Computed values

ωB97X-D3(BJ) predicts that the transition state for gas-phase ligand exchange between ZrF4 and SiH2Cl2 to give ZrHF3 and SiHCl2F (step 2 of 2 along the singlet reaction coordinate) has an interatomic distance R(Zr-F) for the bond cleaved during the reaction of 2.42 Å, a Zr-F MBO (bond broken on reaction) of 0.15, an interatomic distance R(Si-H) for the bond cleaved during the reaction of 2.35 Å, a Si-H MBO (bond broken on reaction) of 0.11, a r_Zr–H (bond formed during the reaction) of 1.88 Å and a Mayer bond order (MBO) of the Zr–H bond created during the reaction of 0.83.